First-principles data

According to DFT-HSE06, Al replacing Ge in alpha-quartz GeO₂ (charge 0, spin 1/2, about C1 symmetry, nucleus: Ge with 4 O at 1.71 to 1.75 Å, 3.48 Å from the atom with the most spin) (remark: HSE06, which gave the structure, may spread the hole too far; the isotropic part lacks core polarization) has a principal ⁷³Ge hyperfine value (smallest in size) of 0.73 MHz, a principal ⁷³Ge hyperfine value (middle in size) of 0.89 MHz and a principal ⁷³Ge hyperfine value (largest in size) of 0.91 MHz.
At the DFT-HSE06 level, W on a lattice site in diamond-cubic Ge (at the measured lattice, charge -1, spin 1/2, about D2d symmetry, nucleus: Ge with 4 Ge at 2.45 Å, 4.01 Å from the atom with the most spin, mean of 4 alike) (remark: the isotropic part lacks core polarization) shows a principal ⁷³Ge hyperfine value (smallest in size) of -16.9 MHz, a principal ⁷³Ge hyperfine value (middle in size) of -17.0 MHz and a principal ⁷³Ge hyperfine value (largest in size) of -19.6 MHz.